Simulation summary

NH2- and NH-covered beta-phase Si3N4(0001) (6.0 and 6.0 per nm², respectively), V atom (in Cl2OV; bonded to O and 2 Cl, and to N of the surface) of the adsorbed product of the step N-H* + VOCl3 → N-VOCl2* + HCl, surface coverage 0.67 nm⁻²
functional: r²SCAN+rVV10
remark: the product may have lower forms
bond length V-O: 1.58 Å
bond length V-Cl: 2.18 Å
bond length V-N (to the surface): 1.77 Å
height above the adsorbate-free surface's top heavy atom: 1.7 Å